First-principles data

tungsten carbide in P-6m2, P_i diffusion, stable site: P in place of C, C pushed out, slowest path, the [001] direction | PBEsol + harmonic transition-state theory on rescaled r²SCAN geometries and vibrations (remark: not checked against measurements; the small cell strains the interstitial, raising its energy; the small cell strains the saddle, raising its energy; the barrier within one plane is at rougher settings; one saddle of the network is mostly a move of host atoms, with an assumed prefactor; one hop wasn't confirmed by a DFT saddle, so a barrier may be higher; most of the impurity would be trapped at vacancies, so a measured diffusivity would be lower) | log10 diffusivity (m²/s, T = 100 °C) -69.7 | log10 diffusivity (m²/s, T = 400 °C) -41.6 | log10 diffusivity (m²/s, T = 800 °C) -28.6 | effective activation energy of diffusivity, −kB d(ln D)/d(1/T), at 400 °C 4.66 eV | log₁₀[D₀/(m² s⁻¹)] at 400 °C -6.8
molybdenum phosphide in P-6m2, C_i diffusion, highest-D direction, (001) in-plane | PBEsol + harmonic transition-state theory on rescaled r²SCAN geometries and vibrations (remark: not checked against measurements; most of the impurity would be trapped at vacancies, so a measured diffusivity would be lower) | log10 diffusivity (m²/s, T = 100 °C) -23.4 | log10 diffusivity (m²/s, T = 400 °C) -15.9 | log10 diffusivity (m²/s, T = 800 °C) -12.4 | effective activation energy of diffusivity, −kB d(ln D)/d(1/T), at 400 °C 1.26 eV | log₁₀[D₀/(m² s⁻¹)] at 400 °C -6.4
dititanium nitride in P4_2/mnm, B_i diffusion, in the direction of most rapid transport, [001] | PBEsol + harmonic transition-state theory on rescaled r²SCAN geometries and vibrations (remark: not checked against measurements; one saddle of the network is mostly a move of host atoms, with an assumed prefactor) | log10 diffusivity (m²/s, T = 100 °C) -14.0 | log10 diffusivity (m²/s, T = 400 °C) -10.7 | log10 diffusivity (m²/s, T = 800 °C) -9.3 | effective activation energy of diffusivity, −kB d(ln D)/d(1/T), at 400 °C 0.53 eV | log₁₀[D₀/(m² s⁻¹)] at 400 °C -6.8
titanium monosilicide in Pnma, Ar_i diffusion, direction of minimum diffusion coefficient: [001] | PBEsol + harmonic transition-state theory on rescaled r²SCAN geometries and vibrations (remark: not checked against measurements; the small cell strains the interstitial, raising its energy; the small cell strains the saddle, raising its energy; the barrier for three-dimensional diffusion is at rougher settings; one hop wasn't confirmed by a DFT saddle, so a barrier may be higher; most of the impurity would be trapped at vacancies, so a measured diffusivity would be lower) | log10 diffusivity (m²/s, T = 100 °C) -33.8 | log10 diffusivity (m²/s, T = 400 °C) -21.6 | log10 diffusivity (m²/s, T = 800 °C) -16.0 | effective activation energy of diffusivity, −kB d(ln D)/d(1/T), at 400 °C 2.01 eV | log₁₀[D₀/(m² s⁻¹)] at 400 °C -6.6
tantalum hemicarbide in P-3m1, O_i diffusion, highest-D direction, (001) in-plane | r²SCAN + harmonic transition-state theory (remark: not checked against measurements; one saddle of the network is mostly a move of host atoms, with an assumed prefactor) | log10 diffusivity (m²/s, T = 100 °C) -30.6 | log10 diffusivity (m²/s, T = 400 °C) -19.8 | log10 diffusivity (m²/s, T = 800 °C) -14.8 | effective activation energy of diffusivity, −kB d(ln D)/d(1/T), at 400 °C 1.80 eV | log₁₀[D₀/(m² s⁻¹)] at 400 °C -6.4
titanium disilicide in Cmcm, Br_i diffusion, parallel to [001], the direction of highest diffusivity, at equilibrium Br replaces one Si and pushes it off its site | RPBE + harmonic transition-state theory on rescaled r²SCAN geometries and vibrations (remark: not checked against measurements; the lowest interstitial has a host atom off its site, which may take a high barrier to reach; the small cell strains the saddle, raising its energy; the barrier for three-dimensional diffusion is at rougher settings; one hop wasn't confirmed by a DFT saddle, so a barrier may be higher; a lower path may have been missed; most of the impurity would be trapped at vacancies, so a measured diffusivity would be lower; reaching this path from the most stable site may cost more) | log10 diffusivity (m²/s, T = 100 °C) -25.9 | log10 diffusivity (m²/s, T = 400 °C) -17.2 | log10 diffusivity (m²/s, T = 800 °C) -13.2 | effective activation energy of diffusivity, −kB d(ln D)/d(1/T), at 400 °C 1.44 eV | log₁₀[D₀/(m² s⁻¹)] at 400 °C -6.5
IrSi in Pnma, Ar migration by the interstitial mechanism, on the way Ar takes a site of Si and pushes that atom out, in the fastest direction, along [010] | r²SCAN+rVV10 + harmonic transition-state theory on rescaled r²SCAN geometries and vibrations (remark: not checked against measurements; the small cell strains the interstitial, raising its energy; the small cell strains the saddle, raising its energy; one saddle of the network is mostly a move of host atoms, with an assumed prefactor; a lower path may have been missed; most of the impurity would be trapped at vacancies, so a measured diffusivity would be lower) | log10 diffusivity (m²/s, T = 100 °C) -38.4 | log10 diffusivity (m²/s, T = 400 °C) -24.5 | log10 diffusivity (m²/s, T = 800 °C) -18.1 | effective activation energy of diffusivity, −kB d(ln D)/d(1/T), at 400 °C 2.31 eV | log₁₀[D₀/(m² s⁻¹)] at 400 °C -7.2
AlOs in Pm-3m, I_i diffusion, stable configuration: substitutional I on the Al sublattice plus the ejected Al atom | r²SCAN + harmonic transition-state theory (remark: not checked against measurements; the lowest interstitial has a host atom off its site, which may take a high barrier to reach; the small cell strains the interstitial, raising its energy; the small cell strains the saddle, raising its energy; one saddle of the network is mostly a move of host atoms, with an assumed prefactor; most of the impurity would be trapped at vacancies, so a measured diffusivity would be lower; reaching this path from the most stable site may cost more) | log10 diffusivity (m²/s, T = 100 °C) -23.5 | log10 diffusivity (m²/s, T = 400 °C) -16.4 | log10 diffusivity (m²/s, T = 800 °C) -13.1 | effective activation energy of diffusivity, −kB d(ln D)/d(1/T), at 400 °C 1.18 eV | log₁₀[D₀/(m² s⁻¹)] at 400 °C -7.5
ditantalum nitride in P-31m, C_i diffusion, direction of highest diffusivity, parallel to the (001) plane, at equilibrium C replaces one N and pushes it off its site | r²SCAN + harmonic transition-state theory (remark: not checked against measurements; the lowest interstitial has a host atom off its site, which may take a high barrier to reach; in the undisturbed crystal it would dissolve less, bind to vacancies more strongly and perhaps move faster; reaching this path from the most stable site may cost more) | log10 diffusivity (m²/s, T = 100 °C) -50.3 | log10 diffusivity (m²/s, T = 400 °C) -31.1 | log10 diffusivity (m²/s, T = 800 °C) -22.3 | effective activation energy of diffusivity, −kB d(ln D)/d(1/T), at 400 °C 3.18 eV | log₁₀[D₀/(m² s⁻¹)] at 400 °C -7.3
Zr in P63/mmc, B migration by the interstitial mechanism, in the slowest direction, along [001] | r²SCAN + harmonic transition-state theory (remark: this method missed its lab check on diffusivities) | log10 diffusivity (m²/s, T = 100 °C) -28.0 | log10 diffusivity (m²/s, T = 400 °C) -18.1 | log10 diffusivity (m²/s, T = 800 °C) -13.5 | effective activation energy of diffusivity, −kB d(ln D)/d(1/T), at 400 °C 1.64 eV | log₁₀[D₀/(m² s⁻¹)] at 400 °C -5.8
iridium oxide in P4_2/mnm, B_i diffusion, slowest axis, ∥ (001) plane | r²SCAN + harmonic transition-state theory (remark: not checked against measurements; most of the impurity would be trapped at vacancies, so a measured diffusivity would be lower) | log10 diffusivity (m²/s, T = 100 °C) -46.5 | log10 diffusivity (m²/s, T = 400 °C) -28.4 | log10 diffusivity (m²/s, T = 800 °C) -20.0 | effective activation energy of diffusivity, −kB d(ln D)/d(1/T), at 400 °C 3.01 eV | log₁₀[D₀/(m² s⁻¹)] at 400 °C -5.9
one fluorine atom introduced into the amorphous Al60Ti40 structure, averaged over cells, tunneling neglected | RPBE + harmonic transition-state theory on rescaled r²SCAN geometries and vibrations (remark: not checked against measurements; the chain of hops may not join up in DFT; for H in metallic glasses such barriers are mostly above the measured ones; a learned potential made the glass; may be off by several orders of magnitude) | base-10 logarithm of the diffusivity in m²/s at 25 °C -29.0 | base-10 logarithm of the diffusivity in m²/s at 100 °C -24.5 | base-10 logarithm of the diffusivity in m²/s at 400 °C -16.3